the gas-phase reaction MgCpH → MgCp + H was studied in a collision-limit estimate on ωB97M-V//PBE0-D3(BJ) (remark: not checked against measurements), where its upper-bound log10 k(p→∞) at 200 °C, with k in s⁻¹ equals -17.8, its upper-bound log10 k(p→∞) at 300 °C, with k in s⁻¹ equals -11.9 and its upper-bound log10 k(p→∞) at 400 °C, with k in s⁻¹ equals -7.7.

Within LAK on r2SCAN geometries, an O atom (bonded to 2 In and 2 Zn; 3.44 Å from the defect) at an O vacancy (charge 0; the missing O was bonded to 1 In, 1 Ga and 2 Zn; nearest metals Zn at 1.7 Å, Zn at 1.7 Å, Ga at 1.7 Å, In at 2.4 Å and In at 3.4 Å) in a-InGaZnO4 model prepared by cooling at 270 K/ps (remark: such values missed their lab check; a learned potential made the glass; includes a lasting rearrangement of the glass) is found to have a ¹⁷O C_Q of 2.18 MHz.

the decomposition of surface-bound NH2NH to surface-bound NHNH and hydrogen adatom on Mo(111) was studied in rev-vdW-DF2, where its breaking N-H bond distance at the TS equals 1.47 Å, its magnitude of the TS imaginary frequency with the slab atoms held fixed equals 1267 1/cm, its Q_ads^TS (Bader, net) equals -0.89 e and its ΔZPE‡ (forward) equals -0.23 eV.

Within harmonic transition-state theory on optB88-vdW//rev-vdW-DF2, the splitting of surface-bound SiH2 into surface-bound SiH and one hydrogen adatom on the molybdenum/silicon-terminated (110) face of tetragonal MoSi2 (remark: the same calculation in rev-vdW-DF2 missed its lab check on barriers; only an estimate, as no saddle converged) is found to have a decadic logarithm of the forward rate coefficient in s⁻¹ at 200 °C of 12.2, a decadic logarithm of the forward rate coefficient in s⁻¹ at 300 °C of 12.3, a decadic logarithm of the forward rate coefficient in s⁻¹ at 400 °C of 12.5 and a log10 of the reverse reaction rate per site in s⁻¹ at unit coverages and 300 °C of 11.9.

Within ωB97M-V//ωB97X-D3(BJ), gaseous SiO(OH) (name: hydroxooxosilicon) is found to have an O-centred 2p character of the orbital holding the additional electron in the structurally relaxed anion of 40 %, a Si-centred 3s character of the orbital holding the additional electron in the structurally relaxed anion of 30 %, a Si-centred 3p character of the orbital holding the additional electron in the structurally relaxed anion of 18 %, a fraction of the relaxed anion's excess-electron orbital outside the occupied free-atom shells of 7 % and a r.m.s. radius of the attached electron's orbital in the geometry-optimised anion of 1.8 Å.

Within PBEsol + Boltzmann transport with electron-phonon scattering, Cu3Au-type HfIr3 (remark: the same calculation in r2SCAN missed its lab check) is found to have a resistivity due to electron-phonon scattering at 295 K of 10.7 μΩ·cm and a phonon-limited electron mean free path at 295 K, calculated as ρλ divided by the phonon-limited resistivity of 7.32 nm.

Within PBE0-D3(BJ)//ωB97X-D3(BJ), the gas-phase dissociative ionization e⁻ + Bi(OMe)3 → Bi(OMe)2⁺ + OCH3 + 2 e⁻ (remark: not checked against measurements) is found to have a thermodynamic energy threshold E_thr at 0 K of 9.75 eV.

Within r2SCAN-D4//ωB97X-D3(BJ), the gas-phase DEA channel Ge(OH)3 + e⁻ → Ge(OH)2 + OH⁻ (remark: not checked against measurements) is found to have a thermodynamic energy threshold E_thr at 0 K of 0.56 eV.